Computed values

Compound	Symmetry	Method	Average volume per atom [Å3/atom]
Co3Mn3Nb2O16	P1, No. 1	r2SCAN+U	11